Computed values

- barium lanthanum niobium oxide Ba$_2$LaNb$_5$O$_{15}$ in #127, (101)-oriented surface: r²SCAN specific surface energy 1.11 J/m²
- copper zinc telluride Cu$_3$ZnTe$_4$ in #121, (101)-oriented surface: r²SCAN+rVV10 specific surface energy 0.52 J/m²
- Rh2S3 in R-3c, (11-20) surface: r²SCAN specific surface energy 1.15 J/m²
- Ta3CoB3 in Cmcm, (041) surface: r²SCAN specific surface energy 3.56 J/m²
- TcNi2B2 in Pmmm, (122) surface, no spin: r²SCAN specific surface energy 2.63 J/m²
- bismuth iridium oxide Bi$_6$IrO$_{12}$ in #148, (0001)-oriented surface: r²SCAN (remark: perhaps lowered by a distortion) specific surface energy 0.40 J/m²
- hexagonal Fe$_3$Sn, (0001)-oriented surface: r²SCAN specific surface energy 1.50 J/m²
- FeNi$_3$Ge$_3$As in #6, (001)-oriented surface: r²SCAN specific surface energy 1.28 J/m²
- rhombohedral LaCuO$_3$, (10$\bar{1}$7)-oriented surface: r²SCAN+U (remark: may be polar) specific surface energy 1.38 J/m²
- LiRh2Al in Fm-3m, (331) surface: r²SCAN specific surface energy 2.03 J/m²
- BiGeTe3 in P-31c, (0001) surface: r²SCAN+rVV10 specific surface energy 0.14 J/m²
- Ga2Se2S in Cc, (021) surface: r²SCAN+rVV10 specific surface energy 0.63 J/m²
- TlCu3Ti2S5 in P21/m, (10-1) surface: GGA-PBEsol specific surface energy 0.35 J/m²
- titanium molybdenum germanide Ti$_6$Mo$_2$Ge in #148, (2$\bar{1}$$\bar{1}$3)-oriented surface: r²SCAN specific surface energy 1.86 J/m²
- Hf2IrCu in Fm-3m, (111) surface: r²SCAN specific surface energy 1.87 J/m²
- CuAuGa2Al2 in P4mm, (001) surface: r²SCAN specific surface energy 1.28 J/m²
- Hf3SbAs2 in P63/mmc, (10-12) surface: r²SCAN specific surface energy 1.06 J/m²
- strontium bismuth bromide Sr$_{21}$Bi$_8$Br$_{18}$ in #225, (311)-oriented surface: r²SCAN (remark: may be polar) specific surface energy 0.40 J/m²
- ZrNb$_3$Cr$_2$Mn$_6$ intermetallic in #8, (10$\bar{1}$)-oriented surface: r²SCAN specific surface energy 2.43 J/m²
- BiInO3 in C2/c, (111) surface, another cut: r²SCAN specific surface energy 0.82 J/m²
- lanthanum chromium thorium nitride LaCr$_2$Th$_2$N$_6$ in #139, (100)-oriented surface: GGA-PBEsol specific surface energy 1.44 J/m²
- Th$_2$C$_2$Sb in #15, (101)-oriented surface: r²SCAN specific surface energy 0.88 J/m²
- HgI2 in P-3m1, (01-11) surface: r²SCAN+rVV10 specific surface energy 0.09 J/m²
- Nb2W3Mo4 in P-3m1, (11-22) surface: r²SCAN specific surface energy 3.53 J/m²
- zinc-blende GaAs in F-43m, (311) surface: r²SCAN specific surface energy 0.90 J/m² [experimental value: GaAs (zinc-blende, F-43m): surface energy = 0.86 J/m² ((110) face)]
- Y2TiO2N2 in R3m, (10-17) surface: r²SCAN (remark: may be polar) specific surface energy 1.21 J/m²
- samarium monosulfide (SmS) in #225, (100)-oriented surface: GGA-PBEsol specific surface energy 0.66 J/m²
- HgSnAs2 in I-42d, (211) surface: r²SCAN+rVV10 specific surface energy 0.58 J/m²
- cesium iron selenide CsFeSe$_2$ in #15, (11$\bar{2}$)-oriented surface: r²SCAN+rVV10 specific surface energy 0.38 J/m²
- CsK$_2$LiGe$_2$Si$_2$ in #19, (101)-oriented surface: r²SCAN (remark: perhaps lowered by a distortion) specific surface energy 0.31 J/m²
- NbCr2C2 in Cmcm, (011) surface: r²SCAN specific surface energy 2.00 J/m²
- Na$_4$Li$_5$Cu$_5$SiTe$_9$ in #20, (710)-oriented surface: r²SCAN (remark: perhaps lowered by a distortion) specific surface energy 0.29 J/m²